First-principles data

With PBEsol, we obtain for the rhombohedral AlBN₂ (11-20) surface (No. 160) (5.7-Å-thick slab) (remark: doubtful: it includes the strain energy of another functional's geometry) a surface energy σ of 0.51 J/m^2.

Calculations on the PbFCl-type BaFI (100) surface (11.5-Å-thick slab) with SevenNet-0+D3(BJ) (machine-learned potential) yield a surface energy σ of 0.41 J/m^2.

Calculations on rhombohedral ordered Al₁.₅Ga₀.₅O₃ (No. 146) with PBEsol yield a ρ_calc of 4.635 g cm⁻³, an average nearest-neighbor distance of 1.873 Å, a lattice parameter a of 4.831 Å, a c-axis length of 13.12 Å and a mean interatomic distance between aluminum and its 6 nearest neighbouring atoms of 1.921 Å.

With PBE, we obtain for Zr substituting for Y (Zr_Y) in rhombohedral LaYAl₂O₆ (No. 155) (substituted fraction x = 1/4) a total spin magnetic moment of the cell of 0.997 Bohr magnetons.

With LDA+U, we obtain for the (100) surface of Sr2ZrTiO6 (I4/m) (5.6 Å film) an EA of 1.33 eV.

With MACE-MPA-0 (machine-learned potential), we obtain for Ti substituting for Zr (Ti_Zr) in tetragonal ZrO₂ (zirconium dioxide) (No. 137) (substituted fraction x = 1/8) a substitutional energy of 1.21 eV.

Calculations on tetragonal Cs₂CdF₄ (No. 139) with MACE-MPA-0+D3(BJ) (machine-learned potential) yield a V/N of 21.7 Å3/atom.

Calculations on orthorhombic LaZn₂Pt₃ (No. 65) with r2SCAN yield a calculated band gap of 0.00 eV.

Calculations on the trigonal BaAg₂S₂ (11-20) surface (No. 164) (8.6-Å-thick slab) with PBE0@PBE yield a calculated band gap of 2.86 eV.

Calculations on the tetragonal ordered In₀.₅Ga₀.₅Bi (001) surface (No. 115) (4.8-Å-thick slab) with PBEsol (remark: doubtful) yield a workfunction of 4.63 eV.

With PBEsol, we obtain for the (100) surface of Ga2PAs (P-4m2) (9.8 Å film) an ionization energy of 5.04 eV.

Calculations on the orthorhombic Sc₃CoC₄ (100) surface (No. 71) (8.5-Å-thick slab) with LDA yield a DOS within ~0.2 eV of E_F of 0.618 states/eV per atom.

With MEAM (force field), we obtain for the (100) surface of Fe3Co (Pmma) (4.0 Å film) a surface energy σ of 2.32 J/m^2.

Calculations on Sn substituting for Al (Sn_Al) (next to 2 Al, 4 Cu and 4 Ru) in tetragonal RuCuAl₃ (No. 107) (substituted fraction x = 1/15) with optB88-vdW (remark: doubtful: it includes the strain energy of another functional's geometry) yield a substitutional energy of 1.69 eV.

Calculations on the tetragonal SrPd₂Ge₂ (100) surface (No. 139) (6.6-Å-thick slab) with PBEsol yield a surface energy σ of 1.03 J/m^2.

With RPBE, we obtain for orthorhombic SnWO₅ (No. 26) an E_f of -1.61 eV per atom.

Calculations on GaAl4Sb5 (R3m) with PET-MAD-S 1.6+D3(BJ) (machine-learned potential) yield a bulk elastic modulus of 52 GPa.

With PBEsol, we obtain for monoclinic Ga₂AlPAs₂ (No. 8) a hole eff. mass (directional harmonic avg.) of 0.193 m₀, a VRH shear modulus G of 44.55 GPa, a modulus of elasticity (Hill average) of 111.6 GPa, a ν_VRH of 0.253 and a Vickers hardness H_V from an empirical formula of 6.727 GPa.

Calculations on the (11-20) facet of rhombohedral YAlO₃ (yttrium orthoaluminate) (No. 167) (8.0-Å-thick slab) with RPBE yield an EA of 2.16 eV.

With PW91, we obtain for the B2 nickel monoaluminide (110) surface (No. 221) (6.1-Å-thick slab) a DOS within ~0.2 eV of E_F of 0.475 states/eV per atom.

With optB88-vdW, we obtain for the orthorhombic PtNiZn₂ (110) surface (No. 47) (10.7-Å-thick slab) a workfunction of 5.13 eV.

Calculations on a neutral Au-on-Th antisite defect (Au_Th) in tetragonal ThAu₂Al₂ (No. 129) (supercell size: 30 atoms) with PBEsol yield a DOS within ~0.4 eV of E_F of 0.440 states/eV per atom.

Calculations on Nb substituting for V in V2CoNiSi2 (P-4m2) (1 in 8) with PET-OMat-S (machine-learned potential) yield a substitutional energy of 0.05 eV.

Calculations on the (010) surface of Ba2LaTaO6 (C2/m) (9.1 Å film) with PBE yield an EA of 2.39 eV.

With revPBE, we obtain for a neutral vacant H site (Va_H) (4-fold site) in rhombohedral TiNbH₄ (No. 166) (supercell size: 24 atoms) a DOS within ~0.4 eV of E_F of 0.423 states/eV per atom.

Calculations on a neutral Sn vacancy in MgCuSn (F-43m) (24-atom cell, from the pure elements) with RPBE (remark: doubtful: it includes the strain energy of another functional's geometry) yield an E_form of 1.97 eV.

Calculations on orthorhombic CdHg₄Se₄Te (No. 44) with Stillinger-Weber (force field) (remark: without LO-TO splitting) yield an ω_max(Γ) of 236 cm^-1.

With PBE, we obtain for the rock-salt titanium mononitride (001) surface (No. 225) (6.4-Å-thick slab) a workfunction of 2.88 eV. When TiN (Fm-3m) is measured, the work function is 3.74 eV (approximate value).

Calculations on the (11-20) surface of Cd2PI (P3m1) (6.5 Å film) with PBE (remark: doubtful: it includes the strain energy of another functional's geometry) yield a surface energy σ of 0.28 J/m^2.

With revPBE, we obtain for Ga substituting for Al (Ga_Al) (next to 2 Ag, 6 Al and 4 Ta) in tetragonal Ta₂AgAl₅ (No. 123) (substituted fraction x = 1/20) a DOS within ~0.4 eV of E_F of 0.504 states/eV per atom.

Calculations on As substituting for Sb (As_Sb) in rhombohedral Bi₅Sb₃ (No. 160) (substituted fraction x = 1/12) with r2SCAN yield a substitutional energy of 0.08 eV.

With PET-MAD-S 1.6 (machine-learned potential), we obtain for TiPdSi2 (Pmn21) a V/N of 14.3 Å3/atom.